We ran r2SCAN meta-GGA on FeSi-type OsSi (P213) and found that its m$_e$* is 1.80 m_0.